Crystal; Theory; Closest Hf separation at the diffusion saddle point (lowest-barrier hop) [Å]; Adatom height at the transition state of the easiest hop, relative to the clean surface's outermost atom [Å]; Magnitude of the adatom's Hirshfeld magnetic moment (spin only) at the easiest hop's transition state [μB]
single titanium atom on the (0001) face of hafnium; PBEsol; 2.59; 2.04; 1.53